First-principles data

DFT-PBEsol predicts that the B2FeNi (010) surface (Pmn2_1) (15.3 Å film) (remark: doubtful) has an average nearest-neighbor distance ⟨dNN⟩ of 1.944 Å, an extent of the slab's atomic coordinates along the surface normal of 14.15 Å and a minimum interatomic distance of 1.808 Å.

DFT-PBEsol gives a substitutional Ti impurity at the Zr site in CdP2Zr (P3m1) (1 in 9) a lattice parameter a of 4.330 Å, a lattice parameter c of 5.459 Å, an average bond length at the dopant site (5 nearest neighbors) of 2.545 Å and a relative change in mean atomic volume of -1.033 %.

DFT-PBE predicts that a neutral P vacancy in ordered Al0.75Ga0.25P (P-43m) (32-atom cell, from the pure elements) has a ΔEf of 4.07 eV.

DFT-PBE gives a neutral Mg vacancy in AsKMg (Pmmn) (under -3% of biaxial strain in the (100) plane (on the ordered crystal's own axes), 24-atom cell) an average outward breathing displacement of the defect's nearest neighbours of 0.062 Å and a largest displacement of a host atom of 0.203 Å.

DFT-HSE06 gives As substituting for Sb in Bi5Sb3 (R3m) (1 in 12) a computed HOMO-LUMO gap of 0.000 eV.

DFT (LDA) predicts that ordered HgTe0.25S0.75 (P-43m) has a volume per atom of 26.9 Å^3/atom.

r²SCAN+D3(BJ) predicts that BiSb5Te9 (Cm) has an enthalpy of formation of -0.15 eV/atom.

LAK predicts that a two-dimensional (2D) nanosheet of InS (R3m) (1 layer) (remark: doubtful: it includes the strain energy of another functional's geometry) has an enthalpy of formation of -0.79 eV/atom.